CrNi₃Pt [C2/m] by DFT (r2SCAN) (remark: doubtful: a missing or small moment may come from starting with too little spin, or none) -> enthalpy of formation 0.03 eV per atom